DFT results

W2Mo2SeTe7 (space group P3m1, No. 156) / SevenNet-l3i5 (machine-learned potential) (remark: doubtful: it includes the strain energy of another functional's geometry) / formation enthalpy -0.25 eV per atom
CdMnTe2 (space group R3m, No. 160) / GGA-PBE (remark: not the ground state) / formation enthalpy -0.27 eV per atom
KLaZr2O6 (space group Imm2, No. 44) / vdW-DF-C09 (remark: doubtful: it includes the strain energy of another functional's geometry) / formation enthalpy -3.47 eV per atom
LaTi2BiO6 (space group R32, No. 155) / r²SCAN / formation enthalpy -2.89 eV per atom
TiHf2NbSi4 (space group Pmmm, No. 47) / LAK (remark: doubtful: it includes the strain energy of another functional's geometry) / formation enthalpy -0.32 eV per atom
Sr2SBr2 (space group Ibam, No. 72) / GGA-PBE / formation enthalpy -2.08 eV per atom
NaPb3 (space group Pm-3m, No. 221) / MACE-MPA-0 (machine-learned potential) / formation enthalpy -0.12 eV per atom
Rb3CdNi2F9 (space group P4/mmm, No. 123) / PBE+U / formation enthalpy -2.65 eV per atom
B5P3Sb2 (space group R3m, No. 160) / GGA-PBEsol / formation enthalpy 0.05 eV per atom
KCu4O3 (space group P4/mmm, No. 123) / MACE-MPA-0 (machine-learned potential) / formation enthalpy -0.50 eV per atom
Re3As2S3 (space group P-62m, No. 189) / GGA-PBEsol / formation enthalpy 0.16 eV per atom
Cd5ZnS3Se3 (space group P3m1, No. 156) / revPBE / formation enthalpy -0.67 eV per atom
SrHfO3 (space group P4/mbm) / SCAN (remark: doubtful: it includes the strain energy of another functional's geometry) / formation enthalpy -3.74 eV per atom [measured: SrHfO3 (monoclinic): formation enthalpy -1783.6 kJ/mol (298 K)]
Al5InP4As2 (space group Cm, No. 8) / PET-OMat-S (machine-learned potential) / formation enthalpy -0.50 eV per atom
ReVS4 (space group P-3m1) / r²SCAN+rVV10 (remark: doubtful: it includes the strain energy of another functional's geometry) / formation enthalpy -0.74 eV per atom
AgCuPdSn (space group F-43m) / GGA-PBEsol / formation enthalpy -0.17 eV per atom